Sr3Ni2Cu2As4 (P-3m1, #164) | r²SCAN | DOS at the Fermi level 0.37 per eV per atom
Si2H6Se (P43212) | r2SCAN+rVV10 | Vzz(Se) -30.4 ×10²¹ V/m² | asymmetry parameter η of the Se EFG tensor 0.43
Bi3Te4 (R-3m, #166) | r2SCAN+rVV10 | lightness in the CIE L*a*b* color space 89 | color coordinate a* -2 | CIE b* -2 | CIELAB chroma 3
Ni2InS3 (Pc, #7) | r²SCAN | avg. Bader charge (Ni) 0.65 e | avg. Bader charge (In) 1.28 e | avg. Bader charge (S) -0.86 e